First-principles data

Crystal	Symmetry	System	Theory	Electron work function [eV]
silver tin selenide Ag$_{4}$SnSe$_{5}$	-	slab cut parallel to the (001) plane, thickness ≈ 8 Å, Pb substituted for the outermost Sn	SOGGA	4.63
intermetallic Mo$_{3}$IrPt$_{2}$ (100)	P2/m, monoclinic	9.7 Å thick film	HSE06	5.11